First-principles data

## MoTiC in R3m, no. 160, Cr-for-Mo substitution (site 2 of 2), 1/8 substitution
hybrid DFT (HSE06) results
near-Fermi-level density of states (DOS, window half-width ≈ 0.4 eV): 0.486 states/eV per atom

## RuO$_2$ in P4$_2$/mnm, no. 136, S-for-O substitution, 1/16 substitution
DFT (r2SCAN) results
near-Fermi-level density of states (DOS, window half-width ≈ 0.4 eV): 0.577 states/eV per atom

## W2Cr2CN3 in P-6m2, Si substituting for C, 1 in 4
optB86b-vdW results
near-Fermi-level density of states (DOS, window half-width ≈ 0.4 eV): 0.569 states/eV per atom

## W5AlN6 in P3m1, neutral W-on-Al antisite, 48-atom cell
DFT (r2SCAN) results
near-Fermi-level density of states (DOS, window half-width ≈ 0.4 eV): 0.493 states/eV per atom

## Cu2Sb-type AlMnGe in P4/nmm, no. 129, Bi-for-Ge substitution, 1/8 substitution
DFT-PBEsol results
near-Fermi-level density of states (DOS, window half-width ≈ 0.4 eV): 0.562 states/eV per atom
spin polarization near E$_F$: -40.72 %
total spin magnetic moment of the cell: 13.12 Bohr magnetons
maximum local spin moment: 1.946 Bohr magnetons

## In$_3$Hf$_{12}$Mg in P4/mmm, no. 123, neutral In-on-Hf antisite (site 2 of 5), 32-site supercell
DFT-PBEsol results
near-Fermi-level density of states (DOS, window half-width ≈ 0.4 eV): 0.841 states/eV per atom

## SrMg2Ag9 in R-3m, neutral Sr vacancy, 48-atom cell
rVV10 results
near-Fermi-level density of states (DOS, window half-width ≈ 0.4 eV): 0.317 states/eV per atom

## AlGa$_4$Au$_3$Y$_2$ in C222, no. 21
DFT-PBEsol results
near-Fermi-level density of states (DOS, window half-width ≈ 0.4 eV): 0.370 states/eV per atom